First-principles data

Task: estimate the r2SCAN molecular dynamics result for the recoil ejection of CuO from the surface of initially bare Cu(111), then modified (added O: 1.5 per nm²) (kick along the outward normal to the group CuO as a whole with ligands that it shared with its neighbours, which has 9 Cu-Cu and 2 O-Cu bonds to the surface and whose Cu lies 1.09 Å below the highest atom, 0.66 nm² cell at 0 K) (remark: this method missed its lab check on differences between elements' cohesive energies; a weaker kick sends it skimming sideways, and might free it in the end; the threshold for a recoil of one of its atoms alone could be quite different).
Answer: recoil energy threshold 7.60 eV and threshold recoil energy as a multiple of the removal energy without relaxation 1.20

Q: What does r2SCAN molecular dynamics give for the recoil ejection of HCl from the surface of OH-bearing amorphous SiO₂ in reconstructed form, with HCl added at 0.7 per nm² (kick along the outward normal to the group HCl as a whole, which has no covalent bonds to the surface and whose Cl lies 0.22 Å below the highest atom, 1.45 nm² cell at 0 K) (remark: not checked against measurements; a learned potential made the glass)?
A: The recoil energy threshold is 0.490 eV and the threshold recoil energy as a multiple of the removal energy without relaxation is 1.01.

Task: estimate the r2SCAN molecular dynamics result for the recoil ejection of Br from the surface of clean Si(100)-p(2×2) buckled-dimer surface after addition of 1.7 Br atoms per nm² (kick along the outward normal to the Br atom, which has 1 Br-Si bond to the surface and is outermost, 1.18 nm² cell at 0 K) (remark: this method missed its lab check on differences between elements' cohesive energies).
Answer: recoil energy threshold 4.76 eV and threshold recoil energy as a multiple of the removal energy without relaxation 1.31

Task: estimate the r2SCAN molecular dynamics result for the recoil ejection of H from the surface of H/Si₀.₅Ge₀.₅(100)-(2×1) (1 H per dimer atom) + HCl (1.6 nm⁻²) (kick along the outward normal to the H atom, which has 1 H-Ge bond to the surface and lies 0.49 Å below the highest atom, 1.22 nm² cell at 0 K) (remark: not checked against measurements).
Answer: recoil energy threshold 3.23 eV and threshold recoil energy as a multiple of the removal energy without relaxation 1.02

Task: estimate the r2SCAN molecular dynamics result for the recoil ejection of SO3 from the surface of 1L MoS₂ + 5.7 O nm⁻² (kick along the outward normal to the group SO3 as a whole with ligands that it shared with its neighbours, which has 1 S-Mo, 1 S-O and 1 O-Mo bonds to the surface and whose S lies 1.18 Å below the highest atom, 1.40 nm² cell at 0 K) (remark: not checked against measurements; may be off, as the trajectory didn't conserve energy well; the threshold for a recoil of one of its atoms alone could be quite different).
Answer: recoil energy threshold 3.70 eV and threshold recoil energy as a multiple of the removal energy without relaxation 0.66

Task: estimate the r2SCAN molecular dynamics result for the recoil ejection of N from the surface of β-Si₃N₄(0001) with 6.0 Si–H bonds and 6.0 NH groups per nm² (kick along the outward normal to the N atom, which has 3 N-Si bonds to the surface and lies 1.01 Å below the highest atom, 1.50 nm² cell at 0 K) (remark: not checked against measurements).
Answer: recoil energy threshold 12.8 eV and threshold recoil energy as a multiple of the removal energy without relaxation 1.15